Simulation summary

- non-crystalline In-Zn oxide of metal composition In:Zn = 2:1, In atom (bonded to 6 O at 2.12 to 2.47 Å), undefected host, quenched structure no. 8: LAK on r2SCAN geometries (remark: such values missed their lab check, which had only other elements; a learned potential made the glass) ¹¹⁵In NQCC (C_Q) 279 MHz
- polar o-HfO<sub>2</sub> co-doped on the cation sublattice with Ca (6.25%) and W (6.25%), no applied stress, one quasirandom Hf<sub>28</sub>Ca<sub>2</sub>W<sub>2</sub>O<sub>64</sub> supercell, single-domain homogeneous reversal by way of the T phase (P4_2/nmc): DFT-PBEsol (remark: the same calculation in r2SCAN+rVV10 missed its lab check; real films switch at far lower fields) E<sub>c</sub>,int from the path's maximum slope, forward direction 11.4 MV/cm, intrinsic E<sub>c</sub> from the steepest slope of the path (backward) 13.1 MV/cm
- 3C-SiC (space group F-43m), C<sub>Si</sub>–N<sub>C</sub> center, charge-state-specific ground-state geometry: DFT-HSE06 (remark: not checked against measurements) relaxation volume of the defect with charge 0 -7.8 Å³, slope of the defect formation energy versus biaxial strain in the (001) plane (tensile positive) for charge state 0 150 meV/%, strain derivative of the defect formation energy for uniaxial stress along [110] (tensile strain positive), charge state 0, minimum over defect orientations -8 meV/%, strain sensitivity of the defect formation energy under [110] uniaxial tensile stress, signed maximum over orientations (q = 0) 167 meV/%
- association of [MoO(OH)<sub>4</sub>]⁻ with HF in aqueous solution, yielding [MoOF(OH)<sub>3</sub>(H<sub>2</sub>O)]⁻: r2SCAN-D4/SMD//B3LYP-D4 with no outer waters (remark: not checked against measurements, and ωB97M-V/SMD's mean absolute error on binding constants is 9.3 log units) log_10 K (25 °C) 5.8
- surface reaction SiBr<sub>2</sub>CH<sub>3</sub>* → CH<sub>3</sub>* + SiBr<sub>2</sub>* on the Si termination of HfSi(210) indexed with b < c < a: harmonic transition-state theory on optB88-vdW//rev-vdW-DF2 (remark: the same calculation in rev-vdW-DF2 missed its lab check on barriers) log10 k<sub>f</sub>(200 °C) in s⁻¹ -1.5, log10 k<sub>f</sub>(300 °C) in s⁻¹ 1.0, log10 k<sub>f</sub>(400 °C) in s⁻¹ 2.8, common logarithm of the rate constant of the back reaction in s⁻¹ per site, at 300 °C and unit coverages 8.6
- gas-phase ligand exchange Ir(acac)(cod) + Al(CH3)3 → Ir(CH3)(cod) + Al(acac)(CH3)2, acac: acetylacetonate, cod: 1,5-cyclooctadiene: transition-state theory with Eckart tunneling on PBE0-D3(BJ)//ωB97X-D3(BJ) (remark: not checked against measurements; a lower saddle may exist; overstated, as the saddle lies below the reactants; the pair may be trapped as a complex) log₁₀ of the rate coefficient in cm³ molecule⁻¹ s⁻¹ at 100 °C in the high-pressure limit -10.1, log₁₀ of the rate coefficient in cm³ molecule⁻¹ s⁻¹ at 200 °C in the high-pressure limit -11.3, log₁₀ of the rate coefficient in cm³ molecule⁻¹ s⁻¹ at 300 °C in the high-pressure limit -12.0, log₁₀ of the rate coefficient in cm³ molecule⁻¹ s⁻¹ at 400 °C in the high-pressure limit -12.5
- bare rhodium (111) substrate, band of the antisymmetric C-H stretch of CH3 bonded to three Rh (2 modes per cell) at the reacting site after the step InMe3 → InMe2* + Me*, 1.0 nm² supercell: rev-vdW-DF2 (remark: such values missed their lab check in r2SCAN+rVV10; the product may have lower forms) harmonic freq. (intensity-weighted avg.) 2758 cm^-1
- shorted capacitor of wurtzite Al<sub>0.67</sub>Sc<sub>0.33</sub>N (0001) between a tungsten (110) bottom electrode and an aluminum (111) top electrode, 8 cation planes thick, ordered alloy with zigzag chains of the rarer cation, bcc W and fcc Al strained to fit the film, abrupt single-domain model, at the top electrode: PBEsol with a finer k-mesh on r2SCAN+rVV10 geometries (remark: the same calculation in r2SCAN+rVV10 missed its lab check; an electrode reconstructed; includes any change in the interface's bonding) ferroelectric modulation of the electron barrier height (polarisation away from minus towards the electrode) -0.06 eV
- amorphous phase of In-Ga-Zn-O with 10:1:1 cation stoichiometry, O atom (bonded to 4 In; 2.98 Å from the defect) at an O vacancy with one H 2.3 Å away (charge -1; as H on metal; the missing O was bonded to 3 In; the metals nearest to the vacant site are In at 1.5 Å, In at 1.9 Å, In at 2.3 Å, In at 3.1 Å and In at 3.5 Å): DFT-r2SCAN (remark: not checked against measurements; a learned potential made the glass; it may ionize in a larger cell; metals trap two of the electrons, and in HSE06 such forms are almost never as stable as charge +1; without the cell's charged background, about 0.2 eV higher per unit of positive charge; with the core hole its sign may differ) initial-state chemical shift of the O 1s binding energy from its mean in the defect-free film 0.16 eV, O 1s BE shift (initial state only, same atom, defective minus pristine) 0.10 eV
- the gas-phase reaction Al(CH3CH(CH3)O)(CH3)2 + SiCl(OSiH3)3 → Al(CH3CH(CH3)O)(CH3)Cl + Si(CH3)(OSiH3)3, second reactant: a molecular model of a chloride; surface modeled: silica: transition-state theory with Eckart tunneling on PW6B95-D3(BJ)//ωB97X-D3(BJ) (remark: not checked against measurements; the pair has a much lower bound form, so the molecule may stay on the site instead; another of the model's groups binds in the highest saddle, which may lie too low) log₁₀ of the rate coefficient in cm³ molecule⁻¹ s⁻¹ at 100 °C in the high-pressure limit -24.2, log₁₀ of the rate coefficient in cm³ molecule⁻¹ s⁻¹ at 200 °C in the high-pressure limit -23.0, log₁₀ of the rate coefficient in cm³ molecule⁻¹ s⁻¹ at 300 °C in the high-pressure limit -22.1, log₁₀ of the rate coefficient in cm³ molecule⁻¹ s⁻¹ at 400 °C in the high-pressure limit -21.5
- non-crystalline In-Zn oxide of metal composition In:Zn = 1:5, Zn atom (bonded to 4 O; 3.34 Å from the defect) at an O vacancy holding two H (charge 0; as two H on metals; the missing O was bonded to 2 In and 2 Zn; nearest metals Zn at 2.1 Å, Zn at 2.1 Å, In at 2.2 Å, In at 2.8 Å and Zn at 3.2 Å): LAK on r2SCAN geometries (remark: such values missed their lab check; a learned potential made the glass) C_Q (e²qQ/h) of ⁶⁷Zn 16.6 MHz
- amorphous In-Ga-Zn oxide (In:Ga:Zn = 1:3:6), O atom (bonded to 2 Ga and 1 Zn; 3.83 Å from the defect) at interstitial H (charge -1; as H on metal; nearest metals Zn at 1.6 Å, Zn at 1.8 Å, Zn at 2.6 Å, Ga at 2.9 Å and Ga at 3.4 Å): DFT-r2SCAN (remark: such values missed their lab check; a learned potential made the glass; usually not the lowest form at this charge; includes a lasting rearrangement of the glass) ¹⁷O quadrupole coupling constant (C_Q) 5.97 MHz, asymmetry η<sub>Q</sub> of the quadrupole coupling tensor 0.24
- Pca2₁ HfO<sub>2</sub> with 12.5% Al on cation sites, compensated by vacancies on 3.12% of O sites, film orientation (001), biaxial strain 0%, one Hf<sub>28</sub>Al<sub>4</sub>O<sub>62</sub> SQS, switching path: uniform, via tetragonal: DFT-PBEsol (remark: not checked against measurements; a more distorted form of the stress-free polar phase is lower; the tetragonal structure is distorted) energy of the switched state relative to the initial state, with the dopant sites unchanged 9.6 meV per formula unit, P<sub>sp</sub> (half the switching charge along c) 34.5 μC cm⁻²
- hydroxylated monoclinic HfO<sub>2</sub>(-111) slab carrying 2.3 terminal OH groups, 2.3 bridging OH groups and 2.3 H<sub>2</sub>O molecules per square nanometer of surface, N atom (in C8H26N4Zr; bonded to 2 C and Zr; one of 2 alike) of reacted Zr(NMe2)4 (turned into C8H26N4Zr (with H2 from the slab, on O)), coverage = 0.76/nm2: PBEsol ΔSCF on r2SCAN+rVV10 geometries (remark: its lab check passed, but had no case like this; other products may be lower) E<sub>B</sub>(N 1s) (adsorbate-free surface E<sub>vac</sub> = 0, calibrated to one experimental line) 403.60 eV
- clean 2×1 Si(001) with all top-layer sites occupied by germanium, neutral Al atom on Si's site, surface cell area 2.36 nm²: rev-vdW-DF2//r2SCAN+rVV10 (remark: r2SCAN+rVV10 missed its lab check; may include the trapping of the dopant's carrier) E(layer 2) − E(layer 9) -0.44 eV, E<sub>seg</sub>(9→3), inter-row site, negative = favourable -0.32 eV, energy of the atom in the third layer under a dimer row relative to the ninth layer -0.44 eV, segregation energy from the ninth to the fourth atomic layer (between the dimer rows), negative if favourable -0.23 eV, energy change on moving the atom from the ninth to the fourth layer, beneath a dimer row -0.10 eV, E<sub>seg</sub>, 9th → 6th layer (negative if favorable) -0.05 eV
- α-cristobalite SiO2(101) with 2.4 OSiMe3 and 2.4 OH per nm², F atom (in a molecule with no bond to the surface; bonded to C; one of 3 alike) of intact adsorbed CF3COOH, coverage 0.61 per nm²: HSE06 ΔSCF on r2SCAN+rVV10 geometries (remark: its lab check passed, but had no case like this; one of several forms of this termination; at best metastable, as a reacted form is lower) E<sub>B</sub>(F 1s) (adsorbate-free surface E<sub>vac</sub> = 0, calibrated to one experimental line) 693.50 eV
- clean β-Ga<sub>2</sub>O<sub>3</sub>(010) slab, ordered monolayer of C6H6O (R-OH → RO* + H*, R = phenyl, H* on a surface anion), Γ = 4.37 molecules nm⁻², 3/cell: r2SCAN+rVV10 on rev-vdW-DF2 geometries (remark: not checked against measurements; the uncoated surface has a lower, rebuilt form) ΔE<sub>rxn</sub> per molecule (vs uncoated surface + gas, negative if favourable) -2.32 eV
- GaSb (space group F-43m), Fe substituting for Ga at the Sb core of a 30° Shockley partial, Burgers vector 1/6⟨112⟩, line along ⟨110⟩, glide plane (111), core structure: glide set, with its core atoms paired along the line, one defect per 17.3 Å of line: DFT-r2SCAN nearest-neighbor distance of Fe at the dislocation core, charge state -1 2.63 angstrom, Löwdin atomic charge of Fe at the dislocation core (defect charge state -1) 0.86 e, Hirshfeld magnetic moment of Fe at the dislocation core in charge state -1 3.34 μ_B, distance from the dislocation core center to the most stable site, q = -1 2.3 angstrom, excess Voronoi cell volume in the defect-free core at its preferred segregation site (charge state -1) 7.0 %
- Ti (space group P63/mmc), Ar migration by the interstitial mechanism: PBEsol on rescaled r2SCAN geometries (remark: not checked against measurements) classical energy barrier to three-dimensional migration (no ZPE) 1.00 eV, ZPE-corrected 3D migration barrier (ZPE from r2SCAN) 0.98 eV
- surface-hydroxylated anatase TiO<sub>2</sub>(001) (4.7 OH_t/nm²), Cl atom (in ClHOTi; bonded to Ti) of the adsorbed product of the step (O)2TiCl2* + H2O → (O)2TiCl(OH)* + HCl (earlier: TiCl4 binds at O-H and loses Cl as HCl, then the grafted group loses Cl as HCl to another O-H), coverage = 0.78/nm2: PBEsol ΔSCF on r2SCAN+rVV10 geometries (remark: not checked against measurements; the real surface's full reconstruction is left out; the product may have lower forms) chemical shift ΔE<sub>b</sub> of the chlorine 2p3/2 binding energy relative to chlorine bonded to titanium in TiCl<sub>4</sub> vapour -1.83 eV
- β-Si<sub>3</sub>N<sub>4</sub>(0001) with 6.0 × 10¹⁴ OH/cm² and 6.0 × 10¹⁴ NH/cm², etch step (*N)2(*NH)Si(OH) + H2O(g) + H2O(g) → (*N)(*NH)Si(OH)2 + *NH + H2O(g) (H2O breaking the Si-N back bond (to *N), with a second H2O as the proton's relay), 1.50 nm² supercell: transition-state theory on rev-vdW-DF2//r2SCAN+rVV10 (remark: r2SCAN+rVV10 missed its lab check on barriers; the surface is metastable, as it has a lower form) log10 of the rate constant in s⁻¹ for reaction from the adsorbed state at 25 °C -20.8, log10 of the rate constant in s⁻¹ for reaction from the adsorbed state at 250 °C -7.1, log10 of the rate constant in s⁻¹ for reaction from the adsorbed state at 600 °C 0.2
- CH<sub>3</sub>Cl adspecies on the Al termination of NiAl(100): rev-vdW-DF2 d(Cl_ads–Al_surf), shortest 2.51 angstrom, d<sub>max</sub>(C-H) within the adsorbate 1.10 angstrom, C–Cl bond distance in the adsorbate 1.83 angstrom
- H<sub>2</sub>O adsorbate on Ir(111) with an existing adlayer of 1.9 C5H4Me per nm², 1.61 nm² surface supercell: rev-vdW-DF2 Bader charge on the adsorbate (net) -0.06 e, work function shift upon adsorption 0.27 eV, maximum harmonic vibrational wavenumber of the adsorbate 3630 cm^-1
- regular Si-Si bond with 2 added H atoms near the SiO<sub>2</sub>/Si<sub>0.75</sub>Ge<sub>0.25</sub>(001) interface, Si<sub>0.75</sub>Ge<sub>0.25</sub> strained to Si, d<sub>int</sub> = 1.6 Å (in Si<sub>0.75</sub>Ge<sub>0.25</sub>, from interface #1): DFT-r2SCAN (remark: one site in one model; the defect moves or rebonds away from this site; its depth differs with its charge; not checked against measurements) E<sub>bind</sub>(2 H) referenced to free atoms, positive for binding, q = +1 for both initial and final states 4.94 eV